First-principles data

compound, space group, case, functional, remark, VBM depth below vacuum [eV]
Ca₂AlNbO₆, No. 14, "(010) surface plane, slab thickness = 10.8 Å", vdW-DF3-opt2, -, 6.15
Na₂ZrSe₃, No. 12, "(010) surface plane, slab thickness = 12.0 Å", r2SCAN, -, 5.94
MgCuP, No. 186, "(112̄0) surface plane, slab thickness = 7.9 Å", HSE06, -, 4.58
CaBi2F8, -, "(100) film, about 8 Å thick (on the ordered crystal's own axes)", PBEsol, -, 8.21
NaAcPo₂, No. 166, "(101̄0) surface plane, slab thickness = 8.3 Å", r2SCAN, -, 4.46
Pb₂CdSeTe₂, No. 12, "(110) surface plane, slab thickness = 12.5 Å", LDA, -, 5.02
Ca2LaBiO6, R-3, "(11-20) surface, 9.0 Å film", PBEsol, -, 5.51
rock-salt SnTe, Fm-3m, "(11-20) surface, 17.8 Å film", r2SCAN, -, 4.44
ordered Zr₀.₇₅Ti₀.₂₅S₂, No. 166, "2D sheet, 2L", r2SCAN+rVV10, -, 6.62
Cs2UO4, I4/mmm, "(100) surface, 4.4 Å film", PBEsol, -, 3.71
SnSSe, No. 216, "(110) surface plane, slab thickness = 9.4 Å", LDA, -, 5.67
ordered In₀.₆₂₅Ga₀.₃₇₅Te₀.₂₅Se₀.₇₅, No. 8, "2D sheet, 2L", rVV10, -, 5.52
NbO₂I, -, "bromine substituting for iodine in a sheet, 12.5% Br doping", r2SCAN, doubtful, 6.08
KScSe2, R-3m, "(11-20) surface, 9.9 Å film", LDA, -, 4.57
KNaCd2Sb2, P-3m1, "(11-20) surface, 4.8 Å film", LDA, -, 3.99
ordered InGaS₁.₅Se₁.₅, No. 5, "(100) surface plane, slab thickness = 14.3 Å", mBEEF, -, 6.23
Sc₂S₃, No. 70, "(001) surface plane, slab thickness = 10.9 Å", PBEsol, -, 5.54
Sr₃Si₂As₄, No. 15, "(001) surface plane, slab thickness = 6.2 Å", HSE06, -, 4.58
TiSnS₂Se₂, No. 44, "(110) surface plane, slab thickness = 15.3 Å", MVS, -, 6.36
Cd2ZnS2Te, P3m1, "(11-20) surface, 10.4 Å film", r2SCAN, -, 5.44
NaLiTe, No. 129, "(100) surface plane, slab thickness = 6.7 Å", r2SCAN+rVV10, -, 4.77
KClF6, R-3, "(11-20) surface, 3.7 Å film", HSE06, doubtful, 8.70
PtS₂, No. 61, "2D sheet, 3L", LDA, -, 5.56
ZnPS₃, -, 2D sheet, TASK, -, 6.72